Computed values

Calculations on a neutral Ni vacancy (site 2 of 3) in TiNi7 [P-6m2] (24-atom cell) with r2SCAN (remark: doubtful) yield a net spin magnetisation per cell of 6.952 μB.
With mBEEF, we obtain for the N_O defect (site 2 of 3) in RbSO2H [#12] (1-in-16 replacement) a net spin magnetisation per cell of 1 μB and a maximum local spin moment of 0.507 μB.
With r2SCAN+D3(BJ), we obtain for the Cd_S defect (site 3 of 3) in hafnium trisulphide [#11] (1-in-24 replacement) (remark: doubtful: the moment doesn't fit the electron count, so bands are partly filled on this k-mesh) a net spin magnetisation per cell of 0.667 μB and a maximum local spin moment of 0.055 μB.
With r2SCAN50, we obtain for the Ra_Cs defect in FeNaCs2Br6 [#139] (1-in-6 replacement) (remark: not the ground state) a net spin magnetisation per cell of 14 μB and a maximum local spin moment of 4.270 μB.
Calculations on the F_O defect in LaOH [#216] (1-in-8 replacement) with DD-RSH-CAM (remark: doubtful) yield a net spin magnetisation per cell of 0.250 μB and a maximum local spin moment of 0.013 μB.
With LDA, we obtain for the V_Tl^0 defect in Bi2TlCl7 [#2] (simulation box of 40 atoms) a net spin magnetisation per cell of 1 μB and a maximum local spin moment of 0.333 μB.
Calculations on the Ga_P^0 defect (site 2 of 2) in Al5GaP3Sb3 [#25] (simulation box of 24 atoms) with r2SCAN (remark: doubtful: the moment doesn't fit the electron count, so bands are partly filled on this k-mesh) yield a net spin magnetisation per cell of 0.536 μB and a maximum local spin moment of 0.080 μB.
With mBJ, we obtain for the Pd_Cu defect in GaCuBe2Te4 [#121] (1-in-4 replacement) (remark: doubtful) a net spin magnetisation per cell of 0.331 μB and a maximum local spin moment of 0.137 μB.
With PBEsol+U, we obtain for the Mo_Ta defect in fergusonite yttrium orthotantalate [#15] (doped with 25% molybdenum) a net spin magnetisation per cell of 0.999 μB and a maximum local spin moment of 0.842 μB.
Calculations on Ge substituting for Sb (site 1 of 2) in In6AlP5Sb2 [P1] (1 in 4) with HSE06 (remark: doubtful) yield a net spin magnetisation per cell of 0.000 μB and a maximum local spin moment of 0.000 μB.
Calculations on the Te_I defect (site 3 of 3) in InCuBrI3 [#1] (1-in-15 replacement) with PBEsol+D3(BJ) yield a net spin magnetisation per cell of 0.999 μB and a maximum local spin moment of 0.250 μB.
With PBEsol, we obtain for the V_N^0 defect in ThRaN2 [#194] (simulation box of 32 atoms) (remark: doubtful) a net spin magnetisation per cell of 0.325 μB and a maximum local spin moment of 0.022 μB.